DFT results

Crystal & Case & Functional & Result \\
\hline
gaseous Se(NHMe)2 & - & PBE0-D3(BJ) & Se-N distance (centre to ligand) 1.831 Å; intrinsic atomic orbital charge on the central Se 0.44 e; Bader charge on the central Se 0.73 e \\
gaseous Se(NH2)⁺ & singlet, cation of: amidoselenium & ωB97X-D3(BJ) & Se-N distance 1.696 Å \\